Calculated properties

Crystal	Symmetry	Case	Functional	Remark	Bulk modulus [GPa]
Sc2TiO3	P-3m1	-	MACE-MPA-0 (machine-learned potential)	-	198
Ta3 W1	#71	-	r2SCAN	-	227
Ni9 P2 Zn1	#123	-	r2SCAN	-	217
AgBGeS4	I-4	-	PBEsol	-	58
Ca1 La1 P1 Te1	#160	-	r2SCAN	-	54
Mg2 N4 Si1 Sn1	#82	-	MACE-MPA-0+D3(BJ) (machine-learned potential)	-	147
Br3 Cd3 Sb1	#6	on the lattice of Cd3SbI3	PBEsol	-	14
Ag1 In2 Li1 Te4	#1	-	PET-OMat-S+D3(BJ) (machine-learned potential)	-	31
Al1 Pt3 Rh2	#65	on the lattice of Pt3Cu2Al	PBEsol	-	324
C4 Hf3 Ta1	#221	-	LDA	-	292
C₄H₆Te₄	#14	-	r2SCAN+D3(BJ)	doubtful: the cells may differ in a second way, such as a distortion that only some of them made, so their differences needn't come from the stated change	19
B2 F2 O3 Sr1	#157	-	PBEsol	-	88